Calculated properties

Compound & Space group & Case & Functional & Remark & Result & experimental value \\
\hline
Bi2GaIn & C2/m & +2.4% biaxial strain in the (001) plane & LAK & - & D(E) averaged from about 0.2 eV below to about 0.2 eV above E_F 0.342 states/eV per atom & - \\
B2 RuTi & Pm-3m & - & DFT-LDA & - & D(E) averaged from about 0.2 eV below to about 0.2 eV above E_F 0.262 states/eV per atom; average band velocity magnitude at E_F 7.143 10⁵ m/s & - \\
NiNb & P4/mmm & - & LAK & - & D(E) averaged from about 0.2 eV below to about 0.2 eV above E_F 0.962 states/eV per atom; average band velocity magnitude at E_F 4.167 10⁵ m/s & - \\
FeSi & Pm-3m & -1.5% uniaxial strain along [001], other dimensions held & DFT (r2SCAN) & - & D(E) averaged from about 0.2 eV below to about 0.2 eV above E_F 0.255 states/eV per atom; E(ε) − E(0) 3.803 meV/atom; uniaxial stress (+ tensile, − compressive) -8.207 GPa & - \\
Bi2Mn2Ra & I4/mmm & - & hybrid DFT (HSE06) & not the ground state & D(E) averaged from about 0.2 eV below to about 0.2 eV above E_F 0.246 states/eV per atom; spin polarisation of the electronic states near the Fermi level -26.16 %; maximum local spin moment 4.408 μ_B & - \\
TaWPtS6 & Cm & - & r²SCAN+D3(BJ) & doubtful: the average over energy may be far from the value at the Fermi level itself, and can even change the other way & D(E) averaged from about 0.2 eV below to about 0.2 eV above E_F 0.381 states/eV per atom & - \\
PtTiSe2Te2 & Cm & on the lattice of ZrPtSe2Te2 & r²SCAN+rVV10 & - & D(E) averaged from about 0.2 eV below to about 0.2 eV above E_F 0.156 states/eV per atom & - \\
Bi5InSr2 & Cmmm & - & rVV10 & - & D(E) averaged from about 0.2 eV below to about 0.2 eV above E_F 0.677 states/eV per atom; G_H 9.39 GPa; polycrystalline Young's modulus (Hill) 26.08 GPa; energy per atom referenced to the I4/mmm structure 8.33 meV/atom; ν_VRH 0.389; longitudinal sound speed in the polycrystalline material 2.473 km/s & - \\
B2 CdCa & Pm-3m & - & WC & - & D(E) averaged from about 0.2 eV below to about 0.2 eV above E_F 0.661 states/eV per atom; average band velocity magnitude at E_F 6.953 10⁵ m/s & - \\
Cr & Im-3m & - & r²SCAN+rVV10 & - & D(E) averaged from about 0.2 eV below to about 0.2 eV above E_F 0.609 states/eV per atom; average band velocity magnitude at E_F 5.691 10⁵ m/s & - \\
TiTaCo3Ir & R3m & - & DFT (r2SCAN) & - & D(E) averaged from about 0.2 eV below to about 0.2 eV above E_F 0.913 states/eV per atom; spin polarisation of the electronic states near the Fermi level -23.26 %; maximum local spin moment 1.611 μ_B & - \\
TaW3Ni2 & Cmmm & - & DFT-LDA & - & D(E) averaged from about 0.2 eV below to about 0.2 eV above E_F 0.643 states/eV per atom & - \\
HgCs & Pm-3m & - & r²SCAN+rVV10+SOC & - & D(E) averaged from about 0.2 eV below to about 0.2 eV above E_F 1.065 states/eV per atom; average band velocity magnitude at E_F 4.641 10⁵ m/s & - \\
ZnWN2 & P63mc & - & mBEEF & - & D(E) averaged from about 0.2 eV below to about 0.2 eV above E_F 0.029 states/eV per atom & - \\
AlNi6Se2 & I4mm & on the lattice of Ni6AlTe2 & DFT (PBEsol) & - & D(E) averaged from about 0.2 eV below to about 0.2 eV above E_F 0.720 states/eV per atom & - \\
Ag2LiPt5 & I4/mmm & +3% biaxial strain in the (001) plane, other dimensions held & DFT (r2SCAN) & - & D(E) averaged from about 0.2 eV below to about 0.2 eV above E_F 0.624 states/eV per atom; average in-plane normal stress (+ tensile, − compressive) 10.47 GPa & - \\
Al2Hg2FeMn3 & Fmmm & on the lattice of Mn3FeZn2Al2 & WC & - & D(E) averaged from about 0.2 eV below to about 0.2 eV above E_F 0.553 states/eV per atom; spin polarisation of the electronic states near the Fermi level -45.37 %; maximum local spin moment 2.455 μ_B & - \\
Ba2PdAu3Ga4 & P-4m2 & - & DFT (r2SCAN) & - & D(E) averaged from about 0.2 eV below to about 0.2 eV above E_F 0.487 states/eV per atom; G_H 21.53 GPa; polycrystalline Young's modulus (Hill) 58.51 GPa; C11 118.4 GPa; C12 38.03 GPa; C13 55.15 GPa & - \\
BiGd4SbN4 & P4/mmm & - & PBEsol+SOC & - & D(E) averaged from about 0.2 eV below to about 0.2 eV above E_F 0.574 states/eV per atom; maximum local spin moment 6.625 μ_B; maximum absolute m_orb over all atomic sites 0.016 μ_B & - \\
VRb2Br5 & I4mm & - & WC & doubtful: the average over energy may be far from the value at the Fermi level itself, and can even change the other way & D(E) averaged from about 0.2 eV below to about 0.2 eV above E_F 0.827 states/eV per atom & - \\
Ni7Fe2 & P-62m & +2.4% biaxial strain in the (10-10) plane, other dimensions held & DFT (r2SCAN) & - & D(E) averaged from about 0.2 eV below to about 0.2 eV above E_F 0.864 states/eV per atom; spin polarisation of the electronic states near the Fermi level -66.68 %; maximum local spin moment 3.037 μ_B; E(ε) − E(0) 16.61 meV/atom; average in-plane normal stress (+ tensile, − compressive) 9.925 GPa & - \\
Ga4ScZr & P6/mmm & - & WC & - & D(E) averaged from about 0.2 eV below to about 0.2 eV above E_F 0.294 states/eV per atom & - \\
TiS & P63/mmc & - & DFT (r2SCAN) & - & D(E) averaged from about 0.2 eV below to about 0.2 eV above E_F 0.630 states/eV per atom; average band velocity magnitude at E_F 2.685 10⁵ m/s & - \\
ZrNbN & P4/nmm & - & DFT-LDA & - & D(E) averaged from about 0.2 eV below to about 0.2 eV above E_F 0.480 states/eV per atom & - \\
AuSe2Br6 & P-1 & at 4 GPa & DFT-LDA & - & D(E) averaged from about 0.2 eV below to about 0.2 eV above E_F 0.315 states/eV per atom & - \\
D019 GaFe3 & P63/mmc & +2% uniaxial strain along [0001], other dimensions held & DFT (PBEsol) & - & D(E) averaged from about 0.2 eV below to about 0.2 eV above E_F 0.699 states/eV per atom; spin polarisation of the electronic states near the Fermi level -7.80 %; maximum local spin moment 2.206 μ_B; magneto-crystalline anisotropy energy per atom (positive values indicate an easy axis) -0.140 meV/atom; uniaxial magnetocrystalline anisotropy constant K_u (positive for easy axis) -1.907 MJ/m³; M_orb for the most magnetic atomic species 0.054 μ_B & unstrained GaFe3 (Fm-3m): ordered moment 1.5 μB (for Fe, 298 K, site A) \\
TiMo2 & Fd-3m & on the lattice of ZrMo2 & AM05 & - & D(E) averaged from about 0.2 eV below to about 0.2 eV above E_F 0.609 states/eV per atom & - \\
Cu3Au2Ca2 & C2/m & -2.4% uniaxial strain along [001] & BEEF-vdW & - & D(E) averaged from about 0.2 eV below to about 0.2 eV above E_F 0.326 states/eV per atom & - \\
Ag5Pd3Al & Imm2 & +2.4% biaxial strain in the (010) plane & DFT (PBEsol) & - & D(E) averaged from about 0.2 eV below to about 0.2 eV above E_F 0.319 states/eV per atom; E(ε) − E(0) 10.61 meV/atom; average in-plane normal stress (+ tensile, − compressive) 4.574 GPa & - \\
Ni3N & P6322 & -3% uniaxial strain along [11-20], other dimensions held & DFT (r2SCAN) & - & D(E) averaged from about 0.2 eV below to about 0.2 eV above E_F 0.541 states/eV per atom; E(ε) − E(0) 9.383 meV/atom; uniaxial stress (+ tensile, − compressive) -10.69 GPa & - \\
Co5Pd & P-3m1 & on the lattice of Ir5Pd & WC & - & D(E) averaged from about 0.2 eV below to about 0.2 eV above E_F 1.374 states/eV per atom; spin polarisation of the electronic states near the Fermi level -74.59 %; maximum local spin moment 1.979 μ_B & - \\
Sr2RuAgZn6 & C2/m & - & DFT (PBEsol) & - & D(E) averaged from about 0.2 eV below to about 0.2 eV above E_F 0.480 states/eV per atom & - \\